Bi2PbCd [P-4m2] by LAK (remark: doubtful) => density of states within about 0.2 eV of the Fermi energy 0.332 states/eV per atom
AsAl$_{2}$BN$_{4}$ [Pm], biaxial ε$_{∥}$ = +0.75%, (001) plane by PBE => computed bandgap energy 1.30 eV
Al$_{6}$As$_{5}$Sb [Cm] by WC => cell volume per atom 24.1 Å³ per atom
In4Se3S [P-6m2] by LDA (remark: doubtful: it includes the strain energy of another functional's geometry) => enthalpy of formation -0.50 eV atom⁻¹
CaSn [Cmcm] by rSCAN (remark: doubtful) => mean Fermi velocity ⟨v$_{F}$⟩ 4.117 10⁵ m/s
TaNbCN [Pmm2], biaxial ε$_{∥}$ = +1.2%, (010) plane by PBEsol => cell volume per atom 11.1 Å³ per atom
HfWO$_{5}$ [Pm] by CHGNet 0.3.0 (machine-learned potential) => lowest zone-centre optic mode frequency (negative when imaginary) -62.42 cm⁻¹
Ta$_{2}$Nb$_{2}$ZrMoN$_{6}$ [P$\bar{6}$] by SevenNet-0 (machine-learned potential) => cell volume per atom 12.0 Å³ per atom
Cd$_{6}$S$_{3}$Se$_{2}$Te [Cm] by Stillinger-Weber (force field) => bulk elastic modulus 55 GPa
BeZnSe2 [P3m1], +3% shear strain between [0001] and [11-20] by revPBE => total energy per atom referenced to zero strain 1.715 meV/atom, stress in shear 0.857 GPa
tetragonal perovskite PbTiO$_{3}$ by PBE (remark: doubtful) => birefringence Δn (n$_{e}$ − n$_{o}$) -0.065
ScVAs$_{3}$I$_{3}$ [Pm] by PBE+D3(BJ) => computed bandgap energy 0.00 eV